Au$_3$Ag$_2$Ge (P2$_1$/m) | r2SCAN meta-GGA | interband contribution to ε$_2$ at 0.5 eV: 83 | interband contribution to ε$_2$ at 0.75 eV: 43 | interband contribution to ε$_2$ at 1 eV: 34 | interband contribution to ε$_2$ at 1.25 eV: 31 | interband contribution to ε$_2$ at 1.5 eV: 30 | interband contribution to ε$_2$ at 2 eV: 26
LiTlMnI4 (I-4) | r2SCAN+U+rVV10 | formation energy from the elements: -0.90 eV atom⁻¹
RuTi$_3$Bi$_6$O$_{18}$ (P1) | r2SCAN meta-GGA | electric field gradient V$_{zz}$ at Ru: 3.29 ×10²¹ V/m² | η$_Q$(Ru): 0.63 | magnitude of C$_Q$(Ru): 36.6 MHz | highest zero-field quadrupole resonance frequency of the Ru nuclei: 10.3 MHz
SnCdAg$_2$Se$_3$S (Cm) | r2SCAN+rVV10 | electron DOS effective mass: 0.067 mₑ | effective DOS N$_c$ (T = 300 K): 4.4e+17 cm⁻³ | splitting between the lowest and second-lowest conduction bands: 2.20 eV | hole effective mass m$_h$*: 0.57 mₑ | valence-band density-of-states effective mass: 1.0 mₑ | N$_V$ (300 K): 2.6e+19 cm⁻³